Within HSE06 hybrid DFT, CdBe3S3Se (space group No. 25) (ε_[100] = +1.5%, uniaxial) is found to have a theoretical minimum vertical band gap of 3.555 eV, a strain energy of 1.476 meV/atom and a stress along the uniaxial loading direction (positive for tension) of 1.797 GPa.